{"formula": "thermal ALD of NiSi on Ni/Si-terminated NiSi(010) (axes b < a < c) from Ni(CH2CHCH2)Cp, then Si3H8", "case": "doses: 10 Pa for 2 s then 100 Pa for 10 s, with 5 s purges", "xc": "a mean-field microkinetic model on optB88-vdW//rev-vdW-DF2 (worse than guessing on published processes)", "remark": "this model missed its lab check; growth from the precursor alone may be false; the precursor already loosens a ligand as it lands; the model has no sink for the precursor's carbon, so any that stays limits growth; saturation is unsure, as dense layers rebuild the surface; no growth of NiSi, with solid C favoured; that may be false, as this functional puts deposition too far uphill; a gap in growth may be false, as a full layer can jam in the model", "net Ni atom uptake per ALD cycle at 400 °C [atoms/nm²]": 0.00, "net Si atom uptake per ALD cycle at 400 °C [atoms/nm²]": 0.00}
{"formula": "thermal ALD of Ni on Ni(111) from Ni(N,N′-dimethylacetamidinate)2, then B2H6", "case": "doses: 10 Pa for 2 s then 100 Pa for 10 s, with 5 s purges, Me-amd: N,N'-dimethylacetamidinate", "xc": "a mean-field microkinetic model on optB88-vdW//rev-vdW-DF2 (worse than guessing on published processes)", "remark": "this model missed its lab check; the model has no sink for the precursor's carbon, so any that stays limits growth; saturation is unsure, as dense layers rebuild the surface; no growth of Ni, with solid B favoured; that may be false, as this functional puts deposition too far uphill", "net Ni atom uptake per ALD cycle at 100 °C [atoms/nm²]": 0.00, "net Ni atom uptake per ALD cycle at 200 °C [atoms/nm²]": 0.00, "net Ni atom uptake per ALD cycle at 300 °C [atoms/nm²]": 0.00, "net Ni atom uptake per ALD cycle at 400 °C [atoms/nm²]": 0.00}